First-principles data

crystal	system	functional	result
gaseous ZnH(NEtMe)	-	PBE0-D3(BJ)	Zn-H bond length (central atom to ligand) 1.503 Å; Zn-N bond length (central atom to ligand) 1.807 Å; q(Zn) of the central atom, IAO 1.17 e; central-atom Zn charge from Bader charge analysis 0.87 e
gaseous ZnH(OH)⁺	doublet, cation of: hydrido(hydroxo)zinc	ωB97X-D3(BJ)	central atom–ligand distance d(Zn–H) 1.503 Å; d(Zn–O) 2.010 Å; H–Zn–O angle 179 degrees